Computed values

formula & space group & system & method & titanium Bader net charge in the minimum-energy state [e] & μ(Ti) in the lowest-energy state [Bohr magnetons] & relaxation volume Ω$_{rel}$ of the lowest-energy state [Å^3] & closest Ti-Ni contact in the lowest-energy structure [Å] & closest Ti-Al contact in the lowest-energy structure [Å] \\
\hline
Al$_{3}$Ni$_{2}$ & P$\bar{3}$m1 & Ti diffusion via vacancies, substitutional on the Al site, paired with V_Al & DFT (r2SCAN) & 1.41 & 0 & -1.8 & 2.39 & 2.82 \\